First-principles data

Within r2SCAN, ordered Ta₀.₅Nb₀.₅O₂ in Pc is found to have a formation energy of -2.83 eV/atom. Within r2SCAN, MoMn4OsZn2C in Pmmm is found to have a volume of 13.1 Å³ per atom.